With LAK on r²SCAN geometries, we obtain for a Ga atom (with a share of the trapped electrons; neighbours O at 1.89, 1.89 and 1.94 Å; nearest metal Ga at 2.49 Å; 4.55 Å from the defect) at an O vacancy holding one H (charge -1; as H on metal; the missing O was bonded to 3 Ga; nearest metals Ga at 1.6 Å, Ga at 1.8 Å, Ga at 2.5 Å, Ga at 3.4 Å and Ga at 3.6 Å) in amorphous In-Ga-O with In:Ga = 1:5 (remark: such values missed their lab check; a learned potential made the glass; metals trap two of the electrons, and in HSE06 such forms are almost never as stable as charge +1) a ⁷¹Ga quadrupolar coupling constant C_Q of 16.4 MHz and a quadrupolar asymmetry parameter ηQ of 0.66. Calculations on a Ga atom (bonded to 4 O; to 5 O without the defect; 2.47 Å from the defect) at an O vacancy holding one H (charge +1; as H on metal; the missing O was bonded to 1 In and 3 Ga; nearest metals Ga at 1.9 Å, Ga at 2.1 Å, Ga at 2.5 Å, In at 2.5 Å and Ga at 3.2 Å) in amorphous InGaZnO_x (In/Ga/Zn molar ratio 1/4/1) with HSE06 on r²SCAN geometries (remark: such values missed their lab check; a learned potential made the glass) yield a ⁷¹Ga quadrupolar coupling constant C_Q of 17.8 MHz.